DFT results

When a (001)-oriented Sc4O5 surface (I4/m, No. 87) (8.6 Å slab) is calculated with HSE06, the calculated E_gap is 0.00 eV.
We ran SevenNet-0 (machine-learned potential) on Sc6IrCo5 (Cmmm, No. 65) and found that its volume per atom is 15.6 Å³ per atom.